First-principles data

PBEsol gives the (100) surface of ruthenium diboride (RuB2) (space group Pmmn, orthorhombic) (5.7-Å-thick slab) a mean density of states in a window of roughly ±0.2 eV centred on E_F of 0.362 states/eV per atom. r2SCAN gives cubic Mn3Ga (space group Fm-3m, cubic) (remark: not the ground state; doubtful: the cells may be in different spin or electronic states, so their differences needn't come from the stated change) a mean density of states in a window of roughly ±0.2 eV centred on E_F of 0.608 states/eV per atom. AM05 predicts that the (100) surface of AgCuIn4 (space group I422) (13.5 Å film) (remark: doubtful) has a mean density of states in a window of roughly ±0.2 eV centred on E_F of 0.408 states/eV per atom. PBE gives the (010) surface of TiCuAl4 (space group Amm2, orthorhombic) (7.9-Å-thick slab) a mean density of states in a window of roughly ±0.2 eV centred on E_F of 0.579 states/eV per atom. PBEsol gives WMoN (space group R3m, rhombohedral) a mean density of states in a window of roughly ±0.2 eV centred on E_F of 0.544 states/eV per atom and a mean magnitude of the group velocity on the Fermi surface of 4.070 10⁵ m/s. PBE gives the (010) surface of ordered Hf0.5Ti0.5N (space group Pmmn, orthorhombic) (4.4-Å-thick slab) a mean density of states in a window of roughly ±0.2 eV centred on E_F of 0.458 states/eV per atom. PBEsol gives the (110) surface of IrCoAl2 (space group Fm-3m) (16.5 Å film) a mean density of states in a window of roughly ±0.2 eV centred on E_F of 0.368 states/eV per atom. PBE gives the (11-20) surface of TaInSe2 (space group P-6m2, hexagonal) (10.2-Å-thick slab) a mean density of states in a window of roughly ±0.2 eV centred on E_F of 0.360 states/eV per atom. PBE gives the (11-20) surface of NiZnInSb (space group P3m1, trigonal) (4.2-Å-thick slab) a mean density of states in a window of roughly ±0.2 eV centred on E_F of 0.876 states/eV per atom. PBEsol gives the (001) surface of rock-salt titanium(IV) carbide (17.2-Å-thick slab) a mean density of states in a window of roughly ±0.2 eV centred on E_F of 0.127 states/eV per atom. PBE predicts that elemental iron (Fe) (space group Fm-3m, cubic) (remark: doubtful) has a mean density of states in a window of roughly ±0.2 eV centred on E_F of 1.601 states/eV per atom, a mean magnitude of the group velocity on the Fermi surface of 3.768 10⁵ m/s and a largest atomic spin magnetic moment of 0.005 Bohr magnetons. Experiment gives Fe (γ (fcc), Fm-3m) an ordered moment of 0.7 μB (for Fe, approximate, metastable γ-Fe at low temperature). PBEsol gives MnP-type nickel monosilicide a mean density of states in a window of roughly ±0.2 eV centred on E_F of 0.244 states/eV per atom. AM05 predicts that the (110) surface of RuIrGeSi (space group P4mm, tetragonal) (8.2-Å-thick slab) has a mean density of states in a window of roughly ±0.2 eV centred on E_F of 0.559 states/eV per atom. r2SCAN predicts that a thin film exposing the (110) face of LuAuSn (thickness ≈ 7 Å) has a mean density of states in a window of roughly ±0.2 eV centred on E_F of 0.900 states/eV per atom. r2SCAN gives Si2CGe (space group R3m, rhombohedral) a mean density of states in a window of roughly ±0.2 eV centred on E_F of 0.186 states/eV per atom. PBEsol gives PtNiAl2 (space group I4/mmm, tetragonal) a mean density of states in a window of roughly ±0.2 eV centred on E_F of 0.413 states/eV per atom, a Hill-averaged shear modulus G_H of 48.32 GPa, a polycrystalline Young's modulus (Hill) of 133.0 GPa, a C11 of 281.6 GPa, a C12 of 94.86 GPa and a C13 of 169.3 GPa. PBEsol predicts that TaWO4 (space group Cmmm) has a mean density of states in a window of roughly ±0.2 eV centred on E_F of 0.439 states/eV per atom. PBE gives the (101) surface of PtSi4 (space group P4/nbm, tetragonal) (5.4-Å-thick slab) (remark: doubtful) a mean density of states in a window of roughly ±0.2 eV centred on E_F of 0.363 states/eV per atom. PBEsol predicts that the (100) surface of calcium pernitride (CaN2) (space group I4/mmm, tetragonal) (5.3-Å-thick slab) has a mean density of states in a window of roughly ±0.2 eV centred on E_F of 0.597 states/eV per atom. LDA predicts that a (11-20) film of BeZrB (about 8 Å thick (on the ordered crystal's own axes), with Mg for the outermost Be) has a mean density of states in a window of roughly ±0.2 eV centred on E_F of 0.520 states/eV per atom. PBEsol gives the (11-20) surface of TiNiSi4 (space group R-3m, rhombohedral) (7.3-Å-thick slab) a mean density of states in a window of roughly ±0.2 eV centred on E_F of 0.486 states/eV per atom. PBE gives the (100) surface of PtPdGeSi (space group Pmn21, orthorhombic) (3.6-Å-thick slab) a mean density of states in a window of roughly ±0.2 eV centred on E_F of 0.577 states/eV per atom. PBE predicts that a thin film exposing the (110) face of silicon(IV) oxide (SiO2) (thickness ≈ 12 Å, Se substituted for the outermost O) has a mean density of states in a window of roughly ±0.2 eV centred on E_F of 0.093 states/eV per atom. PBE predicts that a (111) film of PtFe3 (about 8 Å thick) has a mean density of states in a window of roughly ±0.2 eV centred on E_F of 1.204 states/eV per atom, a spin polarisation in the vicinity of the Fermi level of -62.18 % and a largest atomic spin magnetic moment of 2.766 Bohr magnetons. WC predicts that Hf3C2N (space group I4/mmm, tetragonal) has a mean density of states in a window of roughly ±0.2 eV centred on E_F of 0.193 states/eV per atom. r2SCAN gives the (110) surface of B2 LuAu (space group Pm-3m, cubic) (14.8-Å-thick slab) (remark: doubtful) a mean density of states in a window of roughly ±0.2 eV centred on E_F of 0.648 states/eV per atom. PBE predicts that ZrTiGe2Si2 (space group C2, monoclinic) has a mean density of states in a window of roughly ±0.2 eV centred on E_F of 0.361 states/eV per atom. PBE+D3(BJ) gives an atomically thin sheet of 3R-tantalum disulphide (layer count 3) a mean density of states in a window of roughly ±0.2 eV centred on E_F of 0.736 states/eV per atom. PBEsol gives a thin film exposing the (111) face of SrBi3 (thickness ≈ 12 Å, P substituted for the outermost Bi) (remark: doubtful) a mean density of states in a window of roughly ±0.2 eV centred on E_F of 0.532 states/eV per atom. PBE gives the (010) surface of TaNbW2Si8 (space group Cmm2, orthorhombic) (8.0-Å-thick slab) a mean density of states in a window of roughly ±0.2 eV centred on E_F of 0.499 states/eV per atom. optB88-vdW predicts that the (110) surface of YHg (space group Pm-3m, cubic) (13.0-Å-thick slab) (remark: doubtful) has a mean density of states in a window of roughly ±0.2 eV centred on E_F of 1.056 states/eV per atom. RPBE gives the (010) surface of TaNbSe3 (space group P21/m, monoclinic) (6.9-Å-thick slab) a mean density of states in a window of roughly ±0.2 eV centred on E_F of 0.480 states/eV per atom.